We ran DFT (r2SCAN) on an O atom (bonded to 1 Ga and 2 Zn; 3.17 Å from the defect) at an O vacancy with one H 2.2 Å away (charge -1; as H on metal; the missing O was bonded to 1 In, 1 Ga and 1 Zn; the metals nearest to the vacant site are In at 1.6 Å, Ga at 1.7 Å, Zn at 2.5 Å, Zn at 2.7 Å and Ga at 3.7 Å) in glassy InGaZnO4 (remark: not checked against measurements; a learned potential made the glass; metals trap two of the electrons, and in HSE06 such forms are almost never as stable as charge +1; without the cell's charged background, about 0.2 eV higher per unit of positive charge; with the core hole its sign may differ) and found that its O 1s BE shift (initial state only) vs. mean O BE of the defect-free film is -0.35 eV and its defect-induced initial-state shift in the O 1s binding energy of the same atom is 0.10 eV.